Calculated properties

r²SCAN+rVV10 run on Ca-doped antipolar orthorhombic Pbca ZrO2 with 6.25% Ca on the cation sites and 3.12% charge-compensating O vacancies on the O sites, lattice-matched to the polar phase's (111) plane under 0% biaxial strain, own minimum-energy orientation, cation disorder from a single Zr30Ca2O62 SQS finished: mean net Bader charge of Ca = 1.59 e, mean net Bader charge of Zr = 2.68 e, mean net Bader charge of O = -1.35 e